Calculated properties

According to r²SCAN, the oxygen-vacancy pair (O(P)–V(In)) in ZB InP (lowest-energy structure taken separately for each charge) has a relaxation volume (charge state -1, electron reservoir at the VBM) of -29.8 Å3, a relaxation volume of the defect with charge -1, electron chemical potential at the CBM of -43.5 Å3, a (dE_f/dε_∥)_min over orientations, (001) biaxial strain, tension positive, q = -1, EF = E_VBM of 92 meV/%, a biaxial strain coefficient of the defect formation energy ((001) plane, tensile positive), highest value over all orientations, charge state -1, Fermi energy at the valence-band edge of 127 meV/%, a rate of change of the formation energy with uniaxial-stress tensile strain along [110], q = -1, Fermi energy at the valence band edge, lowest value over orientations of 25 meV/% and a formation energy change per unit tensile strain under [110] uniaxial stress, highest value over orientations, q = -1, EF at the valence band maximum of 102 meV/%.
At the r²SCAN+rVV10 level, N substituting for O at the 180° domain wall on (010) in ferroelectric orthorhombic (Pca2_1) Hf0.5Zr0.5O2 (with the tetragonal pattern reversed and the polar layers in register, which is locally Pbca, cations ordered in planes that alternate along c, at +1% biaxial strain across the polar axis, charge -1, defect at (0.25, 0.75, 0.25) of the non-polar parent's cell, 3-fold O site, one defect per 53 Å² of wall, wall moving with oxygen crossing the cation plane) (remark: not checked against measurements; uncorrected for its images' field, which can attract the wall) shows a barrier to the wall stepping through the defect in the more favourable direction of 0.773 eV, an energy barrier for the domain wall to step through the defect in the harder direction of 0.831 eV, an overall energy barrier for the domain wall to pass the defect, easier direction of 0.838 eV and an overall activation energy for the domain wall to cross the defect, harder direction of 0.868 eV.
At the PBEsol on r²SCAN+rVV10 geometries level, a free-standing (-111) film of 6 cation layers cut from monoclinic (P21/c) HfO2 (2×1 cell, bare, doped with 2 Al for Hf and 1 O vacancy per 87 Å² cell, dopants in the middle layers) (remark: not checked against measurements) shows a dopant solution energy with corundum Al2O3 and monoclinic HfO2 as reservoirs of 1.529 eV per Al and a magnitude of the doping-induced change in the vacuum-level step of 0.02 eV.
At the binary-encounter-Bethe (BEB) theory on Hartree-Fock orbitals with an ωB97M-V threshold level, gaseous WCl3Br2 (name: dibromotrichlorotungsten) (remark: not checked against measurements; its ionization threshold is unsure; Hartree-Fock's electronic state may differ from DFT's) shows a σ_ion (total, electron impact, 10 eV) of 0.0972 Å², a σ_ion (total, electron impact, 12 eV) of 0.356 Å², a σ_ion (total, electron impact, 15 eV) of 2.49 Å², a σ_ion (total, electron impact, 20 eV) of 7.62 Å², a σ_ion (total, electron impact, 30 eV) of 14.2 Å² and a σ_ion (total, electron impact, 50 eV) of 19.3 Å².
At the r²SCAN-D4//ωB97X-D3(BJ) level, gaseous RuCl3Br (name: bromotrichlororuthenium) (remark: not checked against measurements; a ground state's spin is unsure) shows a vertical ionisation energy (VIE) of 9.01 eV, an adiabatic ionisation energy of 9.02 eV, an E(neutral) − E(anion) with both at the neutral equilibrium geometry of 2.73 eV and an EA (adiabatic) of 3.93 eV.
According to ωB97M-V//r²SCAN+rVV10, MoO2Cl2 adsorbed on a full inhibitor layer of butyl(dimethylamino)dimethylsilane (bound by SiMe2(nBu)(NMe2) + H* → SiC6H15* + C2H7N; 2.1 per nm²), less one molecule per cell, on amorphous SiO2 with 4.1 OH/nm² (supercell area of 1.45 nm²) (remark: not checked against measurements; one patch of a glass that a learned potential made; the slab has a lower form) has a molecular ΔE_ads (negative for binding) of -0.67 eV.
According to DFT-LDA, an α-In2Se3-type monolayer of In2S3 (at +4% biaxial strain, in a form with sixfold metals and the middle anion moved along a lattice vector, on the polar form's lattice) (remark: not checked against measurements) has a total energy referenced to the polar state of 61.51 meV per 5-atom cell.
According to RPA+rSE@PBEsol//r²SCAN+rVV10, ZnEt2 adsorbed on amorphous HfO2 with 6.7 OH per nm² (coverage 0.84 per nm², intact) (remark: not checked against measurements; one small patch, and a learned potential made the glass) has a binding energy to the surface (negative if bound) of -1.02 eV.
At the r²SCAN+rVV10 level, platinum (111) surface, bare before adsorption, with 7.5 × 10¹⁴ I atoms/cm² adsorbed (cell area 0.80 nm²) (remark: a rebuilt layer, which a real surface needn't reach; r2SCAN+rVV10's magnetism here may be an artefact) shows a back bonds broken per computational cell of 9.
According to PBEsol ΔSCF on r²SCAN+rVV10 geometries, a surface Mo atom (bonded to 10 Mo, and to Al of the adsorbate; 0.1 Å below the adsorbate-free surface's top heavy atom; one of 2 alike) beside reacted AlMe2(OiPr) (split into C4H10AlO (on Mo) and CH3 (on Mo)) on clean Mo(110) (θ = 0.89 nm⁻²) (remark: its lab check passed, but had no case like this; other products may be lower) has a Mo 3d5/2 BE (vs. EF, one-point calibration to experiment) of 227.43 eV and a XPS chemical shift of Mo 3d5/2 from the substrate component of -0.47 eV.
At the ωB97M-V/SMD//B3LYP-D4 level, Ge-H bond breaking in GeH3-H (etch species: HF2⁻, solvent: water) (3 additional explicit water molecules, 1 M etchant, direct pathway without adduct formation) (remark: this method missed its lab check; ωB97M-V's barriers for Ge and SiGe are far above those from measured etch rates) shows a gas-phase electronic contribution to the activation free energy at 25 °C of 53.4 kJ mol⁻¹, a solvation contribution to the Gibbs free energy of activation (implicit solvent, 25 °C) of 34.2 kJ mol⁻¹, a ΔZPE term of the free-energy barrier ΔG‡ at 25 °C of 1.0 kJ mol⁻¹, a ΔH_therm contribution to ΔG‡(25 °C) of 1.4 kJ mol⁻¹ and an entropy term (-TΔS) of the free energy barrier at 25 °C of 38.3 kJ mol⁻¹.
At the r²SCAN+rVV10 level, calcium and tantalum co-doped ZrO2, antipolar orthorhombic phase (Pbca), at 3.12% and 6.25% of cation sites, respectively (zero stress, one Zr29Ta2CaO64 special quasirandom structure (SQS)) (remark: not checked against measurements) shows a shortest lattice parameter of the pseudocubic cell of 5.028 Å, a median of the three pseudocubic lattice parameters of 5.083 Å and a max(apc, bpc, cpc) of 5.256 Å.
At the transition-state theory on r²SCAN+rVV10 level, the reaction Si-O + H2O → Si-OH + H-O of one molecule with one Si-O bond in amorphous La2Si2O7 (at one 1.59 Å bond picked for a low transition state, with the attacked Si bonded to 4 O, and the leaving O to 1 Si and 2 La at angles of 105° and 141° to the bond) (remark: not checked against measurements; a learned potential made the glass; other bonds change too; may be several orders of magnitude too high; the search is unsure in glasses with a metal; includes the molecule's move from another atom, where it may react more easily; rough, as the saddle's unstable mode wasn't resolved; the attacked bond doesn't fully break; a higher saddle may lie on the way; no tunnelling or back reaction) shows a log10 of the first-order rate constant in s⁻¹ at 25 °C for a molecule adjacent to the bond of 0.0.
According to scalar-relativistic LDA, a neutral Be atom interacting with a neutral Co atom in vacuum (lowest state found, referenced to the free atoms) (remark: not checked against measurements) has an interatomic potential at 0.35 Å of 620.0 eV, an interatomic potential at 0.4 Å of 437.8 eV, an interatomic potential at 0.45 Å of 318.9 eV, an interatomic potential at 0.5 Å of 236.2 eV, an interatomic potential at 0.6 Å of 130.6 eV and an interatomic potential at 0.7 Å of 71.55 eV.
At the r²SCAN on r²SCAN+rVV10 geometries level, one CH4 molecule in hydrogenated amorphous silicon carbonitride (SiCN:H) with 21% H (modelled as Si46N32C26H28) (at one cell's bottleneck, in a ring of 11 Si, 5 C and 6 N atoms, centred 1.82 Å from the nearest atom of the undisturbed glass, closest contact H to H 1.73 Å) (remark: not checked against measurements; the glass is a bond-switching model; for the intact gas, which may also react with the glass) shows an ETS − E_gas for permeation (TS: highest point of the easiest path through the glass, gas: free-gas reference state) of 1.28 eV.
According to r²SCAN, missing oxygen atom in amorphous In-Ga oxide with an In-to-Ga atomic ratio of 3:1 (Fermi level at the conduction band edge, relative to ½O2) (remark: a learned potential made the glass; not checked against measurements) has a standard deviation over samples of the formation energy at the most stable site, charge +2 of 0.22 eV and a standard deviation over samples of the formation energy at the most stable site, charge 0 of 0.21 eV.